crystal & space group & system & functional & remark & result \\
\hline
ordered Sn₀.₂Ge₀.₂Si₀.₆ & C2/m & - & AM05 & - & density of states N(E) averaged over approximately EF ± 0.4 eV 0.086 states/eV per atom \\
intermetallic Fe₃CoNi₁₂ & P4/mmm & - & PBEsol+DMFT & - & highest long-lived on-site d-electron moment in the paramagnetic (PM) phase 2.545 μB; largest equal-time local magnetic moment of any d shell 2.759 μB \\
hafnium zirconium nickel silicide Hf₂ZrNi₄Si₄ & Immm & - & r²SCAN & - & bulk elastic modulus 186 GPa \\
MnAu6Ag2 & C2/m & - & r²SCAN+rVV10 & doubtful: it includes the strain energy of another functional's geometry & formation energy -0.14 eV/atom \\
(110) intermetallic Ag₅Ga₄ surface & I4/mmm & 21.0 Å slab & GAM & - & density of states N(E) averaged over approximately EF ± 0.2 eV 0.311 states/eV per atom \\
zirconium monosulfide & I4₁md & Sn_Zr center, 1 of 18 replaced & r²SCAN & - & unit cell dimension a 3.471 Å; unit cell dimension c 12.04 Å; mean dopant–neighbour distance over the 6 closest atoms 2.804 Å; volumetric strain based on volume per atom 1.321 % \\
epsilon-InSe & P-6m2 & Cl substituting for Se (site 1 of 2), 1 in 16 & PBEsol+D3 & doubtful: the moment doesn't fit the electron count, so bands are partly filled on this k-mesh & total spin magnetic moment of the cell 0.556 μB; largest on-site spin moment 0.089 μB \\
LiGeBiTe₃ & P3m1 & - & HSE06 & - & atomic volume 28.6 Å³/atom \\